IrCo6Ni5 (No. 65) was studied in PET-OMat-S (machine-learned potential), where its bulk modulus K equals 184 GPa.
AuGaSnSe4 (No. 82) was studied in MACE-MPA-0 (machine-learned potential), where its bulk modulus K equals 29 GPa.
Within SevenNet-l3i5 (machine-learned potential), SrLa2TiO6 (No. 148) (lattice parameters set to SrLa2SnO6 values) is found to have a bulk modulus K of 71 GPa.
Within HSE06, BaSrScTiO6 (No. 216) is found to have a bulk modulus K of 157 GPa.
Within r2SCAN, LaIrPtSi2 (No. 129) is found to have a bulk modulus K of 166 GPa.
Within HSE06, RuIn2 (No. 123) is found to have a bulk modulus K of 119 GPa.
MgAuSb (No. 186) was studied in r2SCAN, where its bulk modulus K equals 63 GPa.
GdCoGe3 (No. 31) was studied in r2SCAN, where its bulk modulus K equals 101 GPa.